Computed values

| Crystal | Case | Method | Remark | Result |
|---|---|---|---|---|
| hydroxylated (111) surface of bixbyite-type In2O3 with a bridging OH coverage of 3.4 nm⁻² | surface In atom (bonded to 5 O, and to O of the adsorbate; 1.7 Å below the adsorbate-free surface's top heavy atom; one of 2 alike) beside reacted acetic acid (split into C2H3O2 (on In) and H (on O)), coverage = 0.56/nm2 | r2SCAN on r2SCAN+rVV10 geometries | other products may be lower | Bader charge of In (ground state) 1.94 e; Bader charge of In (with the core hole, counting its charge) 2.37 e; range of the initial-state In 3d5/2 shifts over the like atoms (highest less lowest) 0.29 eV |
| amorphous Ga-Zn oxide (Ga:Zn = 1:5) | Zn atom (bonded to 4 O; 3.90 Å from the defect) at an O vacancy holding one H (charge +1; as H on metal; the missing O was bonded to 1 Ga and 3 Zn; nearest metals Zn at 1.9 Å, Ga at 2.0 Å, Zn at 2.0 Å, Zn at 2.4 Å and Zn at 3.1 Å) | r2SCAN meta-GGA | not checked against measurements; a learned potential made the glass; without the cell's charged background, about 0.2 eV higher per unit of positive charge; with the core hole its sign may differ | initial-state Zn 1s binding-energy shift (relative to its element's mean in the defect-free film) -0.12 eV; initial-state Zn 1s binding-energy shift (relative to the same atom without the defect) -0.32 eV |
| amorphous In-Ga oxide (In:Ga = 2:1) | O atom (bonded to 3 In; 2.95 Å from the defect) at an O vacancy (charge +2; the missing O was bonded to 2 In and 1 Ga; nearest metals Ga at 2.1 Å, In at 2.3 Å, In at 2.4 Å, In at 3.4 Å and In at 3.6 Å) | LAK on r2SCAN geometries | such values missed their lab check; a learned potential made the glass | quadrupole coupling C_Q of ¹⁷O 5.56 MHz |
| amorphous indium gallium zinc oxide with an atomic ratio of In:Ga:Zn = 5:1:6 | O atom (bonded to 1 In, 1 Ga and 1 Zn at 1.85 to 2.14 Å), defect-free, melt-quenched sample 7 | r2SCAN with semicore states | such values missed their lab check; a learned potential made the glass | quadrupole coupling C_Q of ¹⁷O 4.42 MHz |